Computed values

compound	symmetry	case	functional	remark	isotropic ²⁷Al hyperfine coupling a [MHz]	axial ²⁷Al hyperfine coupling b (A∥ = a + 2b) [MHz]
α-Al₂O₃	R-3c	copper interstitial, charge +3, spin 1, about S6 symmetry, nucleus: Al with 6 O at 1.81 to 2.12 Å, 3.73 Å from the atom with the most spin, mean of 6 alike	PBEsol on HSE06 geometries	the isotropic part lacks core polarization	0.54	0.58
wurtzite AlN	P6₃mc	vacancy on the aluminum sublattice neighboring an oxygen-on-nitrogen substitution, charge +1, spin 3/2, about Cs symmetry, nucleus: Al with 4 N at 1.87 to 1.88 Å, 1.88 Å from the atom with the most spin, mean of 2 alike, the lower in isotropic coupling's size of 2 such	r2SCAN on HSE06 geometries	a state with opposed spins is lower; the ground state is unsure; the isotropic part lacks core polarization	-9.70	0.29